Ta3N5 in the amorphous state, reaction Ta-N + CH3OH → Ta-OCH3 + H-N of one molecule with one Ta-N bond, at a typical 2.04 Å Ta–N bond (attacked Ta with CN = 6 to N, leaving N bound to 4 Ta, angles 99°, 112° and 127° to the bond), final state by r2SCAN+rVV10 (remark: a learned potential made the glass; other bonds change too; the molecule splits at another bond first; the attacked bond doesn't fully break) -> distance between the attacked Ta and the leaving N 2.13 Å, distance of the molecule's oxygen atom from the attacked tantalum atom 2.17 Å, interatomic distance between the reacting molecule's O and the migrating H 3.16 Å, interatomic distance between the departing N and the migrating H 1.05 Å